ScNbO4 (Cmmm) by DFT (PBE) (remark: doubtful: it includes the strain energy of another functional's geometry) -> formation energy -3.02 eV per atom
GeYSbS4 (I-4m2) by RPBE -> formation energy -0.78 eV per atom